Calculated properties

When a C atom (in C4H10AlO; bonded to H, O and 2 C) of the adsorbed product of the step N-H* + AlMe2(OiPr) → N-AlMe(OiPr)* + CH4 on TiN(111) with NH adsorbed at 100% of the lattice positions that the next N atoms would occupy (coverage 1.08 per nm²) is calculated with r²SCAN+rVV10 (remark: an idealized termination; the product may have lower forms), the bond length C-H is 1.10 Å, the bond length C-O is 1.41 Å, the bond length C-C is 1.52 Å and the height above the adsorbate-free surface's top heavy atom is 3.6 Å. We ran rev-vdW-DF2 on the band of the symmetric C-H stretch of CH3 bonded to Ir (one mode per cell) at the reacting site before the step Me* → CH2* + H* (earlier: Me is adsorbed alone) on clean Ir(111) surface (1.0 nm² cell) (remark: not checked against measurements) and found that its infrared intensity (per cell, field normal to the surface) is 2.9 km/mol. When copper thermal ALD on Cu(111), metal precursor [CuCl]3, co-reactant HCHO (doses: 10 Pa for 2 s then 100 Pa for 10 s, with 5 s purges) is calculated with a mean-field microkinetic model on r²SCAN+rVV10//rev-vdW-DF2 (worse than guessing on published processes) (remark: this model missed its lab check; growth may be false or begin too cold, as the functionals may put it too far downhill), the lowest temperature of the ALD window (scanned from 50 to 400 °C) is 375 °C and the highest temperature of the ALD window (scanned from 50 to 400 °C) is 400 °C. We ran B3LYP-D4/C-PCM on the third stable intermediate on the aqueous HF pathway for Si-N bond breaking in SiF3-NHSiH3 as a cluster model of silicon nitride (4 further explicit waters, etchant at 1 mol/L, associative path; at this point: adduct) and found that its Si-N distance (bond to the leaving group) is 1.960 Å, its Si-O distance (new bond) is 1.843 Å and its angle between the new bond and the bond to the leaving group is 89 degrees. When interstitial H near the interface of amorphous HfO2 on amorphous SiO2 (3.4 Å into the amorphous SiO2 from interface 1, bonded to 1 O at charge +1, bonded to 1 Si at charge -1) is calculated with TASK (remark: one site in one model; the same calculation in HSE06 missed its lab check), the transition level above valence band of amorphous HfO2 (+1/-1) is 3.21 eV. When one impact of a neutral 25 eV Kr atom on (100)-oriented Si slab with a 2×1 reconstruction and every dimer atom singly terminated by Br (incident along the normal, on a line that passes 0.93 Å from Br 2.1 Å above the top and 0.70 Å from Si at the top, slab at 0 K) is calculated with r²SCAN molecular dynamics (remark: one trajectory, not a mean), the greatest depth of the Kr (below the host's highest atom, negative above it) is -1.54 Å, the closest approach of the projectile to any Br atom is 1.87 Å, the closest approach of the projectile to any Si atom is 2.57 Å, the greatest recoil energy of any of the slab's Si atoms is 1.72 eV and the greatest recoil energy of any of the slab's Br atoms is 13.57 eV. We ran HSE06 on the C_{Si}-Ti_{Si} associate in β-N4Si3 (net spin 0 μB at charge -2 and 1 μB at charge -3, in a metastable form at charge -2) (remark: it has rearranged away from the named sites; such values missed their lab check) and found that its emission width at 0 K (hole capture at charge -3) is 0.55 eV. When the pre-reactive complex for the oxidative addition reaction MoI4 + CH3OH → MoH(CH3O)I4 in the gas phase (triplet) is calculated with PW6B95-D3(BJ)//ωB97X-D3(BJ) (remark: not checked against measurements), the enthalpy at 298 K relative to the separated reactants is -55.0 kJ/mol. When a 4-atom Bi cluster on Ru(0001) covered by a full monolayer of H in fcc hollow sites (unreacted with the surface) is calculated with RPBE (remark: the same calculation in r2SCAN+rVV10 missed its lab check), the energy of the heaped or upright form less the flat-lying form is 0.92 eV. When interstitial H (charge -1; with two electrons trapped on metals) in amorphous In-Ga-Zn-O (In:Ga:Zn = 3:2:1) is calculated with r2SCAN (remark: not checked against measurements; a learned potential made the glass; without the cell's charged background, about 0.2 eV higher per unit of positive charge; with the core hole its sign may differ; most sites may ionize in a larger cell; some sites aren't minima in HSE06; some sites include a lasting rearrangement of the glass; most sites are probably less stable than at charge +1), the initial-state O 1s binding-energy shift (averaged over the O other than a hydroxyl's within 4 Å of the defect, relative to the same atoms without it, mean over 32 sites) is -0.06 eV, the initial-state O 1s binding-energy shift (averaged over the O other than a hydroxyl's within 4 Å of the defect, relative to the same atoms without it, lowest of 32 sites) is -0.24 eV and the initial-state O 1s binding-energy shift (averaged over the O other than a hydroxyl's within 4 Å of the defect, relative to the same atoms without it, highest of 32 sites) is 0.16 eV. We ran r2SCAN on Cl on O's site in amorphous In-Zn oxide (In:Zn = 1:3) (charge +1, as a chloride ion, with Cl bonded to Zn at 2.32 Å, Zn at 2.46 Å, Zn at 2.56 Å) (remark: a learned potential made the glass) and found that its highest harmonic wavenumber of the defect's atoms, with the host held is 249 cm-1 and its Bader charge of that Cl is -0.66 e. When an O atom (neighbours Ga at 1.83 Å (which has 4 O), Zn at 1.93 Å (3 O), Zn at 2.05 Å (4 O); 3.37 Å from the defect) at an O vacancy with one H 2.9 Å away (charge 0; as H on metal; the missing O was bonded to 1 Ga and 3 Zn; the metals nearest to the vacant site are Zn at 1.7 Å, Zn at 1.9 Å, Ga at 3.4 Å, Zn at 3.4 Å and Ga at 3.6 Å) in amorphous Ga-Zn oxide (Ga:Zn = 1:2) is calculated with HSE06 on r²SCAN geometries (remark: a learned potential made the glass; this form is never the stable one in HSE06), the net s spin on the atom (in its PAW sphere) is 0.004 electrons and the net p spin on the atom (in its PAW sphere) is 0.028 electrons. When a Se_{As} center in Al4AsSb3 [P-43m, #215] (an ordered alloy, in the growth that favours it most, with chemical potentials relative to the elements of -1.65 eV for Se and -1.22 eV for As) is calculated with r²SCAN+rVV10 with HSE06 band edges + a hydrogenic model with r²SCAN's band mass (remark: not checked against measurements), the formation energy with Fermi level at valence band top (charge 0) is 0.99 eV. We ran PBEsol on the Co_{Ta}-V_{Ta} associate in theta-NTa (in the lowest form on its migration path) (remark: a doubtful electronic state; not checked against measurements) and found that its local moment on the solute is 1.5 μB and its change in the total moment from the defect is 2.0 μB. When a Re_{Ti} center in rutile (O2Ti) (net spin 1 μB at charge +2 and 2 μB at charge +1, in a metastable form at charge +1) is calculated with DD-r²SCAN (remark: depends on the cell's size), the transition level above valence band (+2/+1) is 2.22 eV and the transition level below conduction band (+2/+1) is 1.26 eV. We ran r²SCAN with semicore states on an O atom (bonded to 1 In, 1 Ga and 1 Zn at 1.85 to 2.04 Å) in amorphous In-Ga-Zn-O (In:Ga:Zn = 1:4:1) (defect-free, quenched sample 6) (remark: such values missed their lab check; a learned potential made the glass) and found that its quadrupole coupling C_Q of ¹⁷O is 4.62 MHz. When AlCl adsorbates on θ-CuAl2(101) with Al/Cu termination (1.41 nm² cell) is calculated with RPBE//rev-vdW-DF2 (remark: not checked against measurements), the mean adsorption energy per adsorbate (negative if bound) (0.7 per nm²) is -1.69 eV, the mean adsorption energy per adsorbate (negative if bound) (4.3 per nm²) is -1.66 eV, the mean adsorption energy per adsorbate (negative if bound) (5.7 per nm²) is -1.59 eV, the mean adsorption energy per adsorbate (negative if bound) (7.1 per nm²) is -1.55 eV, the mean adsorption energy per adsorbate (negative if bound) (8.5 per nm²) is -1.47 eV and the mean adsorption energy per adsorbate (negative if bound) (9.9 per nm²) is -1.36 eV. We ran RPBE on r²SCAN geometries on vacancy-mediated migration of Cr in AlNTi2 [P6_3/mmc, #194] (on Al's site, paired with a vacancy of Al) (remark: not checked against measurements; activation energies built on it missed their lab check) and found that its migration barrier (within the (001) plane) is 0.78 eV and its top of the highest hop in which the guest moves (above the lowest guest-vacancy pair) is 0.67 eV. When sodium- and boron-codoped wurtzite ZnO, with 25% and 25% of cation sites occupied, respectively (stress-free, one quasi-random Zn24Na12B12O48 cell) is calculated with HSE06 on r²SCAN+rVV10 geometries (remark: this method missed its lab check), the calculated band gap (counting any defect levels) is 3.21 eV. We ran r²SCAN ΔSCF on r²SCAN+rVV10 geometries on a surface As atom (bonded to 3 Ga, and to C of the adsorbate; 0.5 Å below the adsorbate-free surface's top heavy atom) beside intact adsorbed hexafluorobutadiene on pristine GaAs(110) (coverage 0.74 per nm²) (remark: its lab check passed, but had no case like this; its calibration, in a metal, may not carry over) and found that its core-level As 3d5/2 binding energy (from the vacuum level of the adsorbate-free surface, calibrated to one measured line) is 46.44 eV. We ran PBE0-D3(BJ)/SMD//B3LYP-D4 on the aqueous cleavage of the Si-N bond of Si(NH2)F2-NHSiH3 (a cluster model of silicon nitride) by two HF (3 further explicit waters, etchant at 1 mol/L, its parts already together, associative path) (remark: this method missed its lab check; in ωB97M-V/SMD it lies below a neighboring minimum, so is no barrier from that side) and found that its Gibbs energy of the third transition state relative to the separated reactants (2 H transfers, 25 °C) is -43.5 kJ/mol. We ran HSE06 ΔSCF on an N atom (bonded to 4 Ga at 1.90 to 2.00 Å; 2.3 Å from the defect's centre; 6.2 Å into the GaN from the interface at the N face (000-1) of GaN) at interstitial H (charge -1; 4.9 Å into the GaN from the interface at the N face (000-1) of GaN) in a stack of Al2SiO5 on (0001) GaN (remark: atoms' shifts narrowly missed their lab check; one small model of the interface) and found that its core-level N 1s binding-energy shift (relative to the same atom without the defect) is -0.62 eV. We ran RPBE on rescaled r²SCAN geometries on Br bound to the C vacancy in CW [P-6m2, #187] (Br next to 6 W and 8 C) (remark: not checked against measurements; the small cell strains the interstitial, raising its energy) and found that its binding energy of interstitial Br to the vacancy (positive if they attract, without zero-point energy) is 7.06 eV and its binding energy of interstitial Br to the vacancy (positive if they attract, with zero-point energy from r2SCAN) is 7.05 eV. We ran HSE06 on a Ga vacancy with added 2 H near the interface of Al2O3 on GaN(0001) (0.8 Å into the GaN from interface 1, the Ga face, (0001), of GaN against Al2O3) (remark: one site in one model) and found that its net spin moment (charge state +3) is 2 μB and its largest Hirshfeld spin of one atom, on N (charge state +3) is 0.85 μB. When a surface Co atom (bonded to 9 Co, and to 2 C of the adsorbate; 0.1 Å above the adsorbate-free surface's top heavy atom; one of 2 alike) beside intact adsorbed Pt(MeCp)Me3 on clean Co(0001) surface (coverage 1.19 per nm²) is calculated with RPBE ΔSCF on r²SCAN+rVV10 geometries (remark: its lab check passed, but had no case like this; at best metastable, as a reacted form is lower; about the mean of a spin-split line), the core-level Co 2p3/2 binding-energy shift (relative to the substrate's own line) is -0.16 eV. We ran LAK on r²SCAN geometries on an O atom (bonded to 1 In and 2 Ga; to 2 In and 2 Ga without the defect; 1.93 Å from the defect) at an O vacancy (charge +2; the missing O was bonded to 3 In and 1 Ga; nearest metals In at 2.4 Å, In at 2.4 Å, Ga at 2.5 Å, In at 2.6 Å and Ga at 3.1 Å) in amorphous ternary oxide containing indium and gallium in a mole ratio of 1 to 1 (remark: such values missed their lab check; a learned potential made the glass; includes a lasting rearrangement of the glass) and found that its quadrupole coupling C_Q of ¹⁷O is 4.12 MHz. We ran rev-vdW-DF2 on RhCl2 adsorbed on Rh(100) and found that its shortest bond from adsorbate Rh to surface Rh is 2.47 Å, its shortest bond from adsorbate Cl to surface Rh is 2.46 Å and its longest Rh-Cl bond length within the adsorbate is 2.32 Å. When Y/Cl co-substituted anatase TiO2 with 1 Y on the Ti sublattice and 1 Cl on the O sublattice per 16 f.u. (lowest arrangement found, stress-free) is calculated with HSE06 on r²SCAN+rVV10 geometries (remark: the same calculation in r2SCAN+rVV10 missed its lab check; the rutile cell can't hold a distortion that may lower it; these methods wrongly put other TiO2 phases below rutile), the energy relative to the rutile phase is -39.5 meV per formula unit. When the precursor complex for gas-phase protolysis, WOF4 + HN(CH3)2 → WO(N(CH3)2)F3 + HF (singlet) is calculated with ωB97M-V//ωB97X-D3(BJ) (remark: not checked against measurements), the enthalpy at 298 K relative to the separated reactants is -123.0 kJ/mol. When NiCl2* on Si-terminated NiSi2(111) precovered with 15.6 Si*/nm² (1.15 nm² cell) is calculated with rev-vdW-DF2 (remark: an adsorbed state may be short-lived; it may split as it lands), the net Bader charge on the adsorbate is -1.45 e, the work function change on adsorption is 0.09 eV and the highest harmonic wavenumber of the adsorbate is 267 cm-1. We ran DD-r²SCAN on Sb on N's site in wurtzite AlN [P63mc] (net spin 0 μB at charge +6 and 1 μB at charge +5) (remark: one charge is never the lowest (negative U); an unsure charge correction) and found that its transition level above valence band (+6/+5) is 1.29 eV and its transition level below conduction band (+6/+5) is 5.35 eV. When Zn-substituted perovskite SrHfO3 (1 Zn on Sr sites per 8 formula units) (stress-free, space group Pm) is calculated with r²SCAN+rVV10 (remark: not checked against measurements), the share of O in the valence band edge is 0.95, the share of Hf in the conduction band edge is 0.41, the share of O in the conduction band edge is 0.24, the share of Zn in the conduction band edge is 0.24 and the share of Sr in the conduction band edge is 0.12.